With r²SCAN ΔSCF on r²SCAN+rVV10 geometries, we obtain for a C atom (in a molecule with no bond to the surface; bonded to 3 H and O) of intact adsorbed Hf(MeCp)2Me(OMe) on α-cristobalite SiO2(101) with 4.9 single silanols per nm² (coverage 0.61 per nm²) (remark: not checked against measurements) a core-level C 1s binding-energy shift (relative to C bonded to 3 H and O in gaseous Hf(MeCp)2Me(OMe)) of -0.16 eV, an initial-state part of the C 1s shift (relative to C bonded to 3 H and O in gaseous Hf(MeCp)2Me(OMe)) of 0.47 eV and a final-state (screening) part of the C 1s shift (relative to C bonded to 3 H and O in gaseous Hf(MeCp)2Me(OMe)) of -0.63 eV.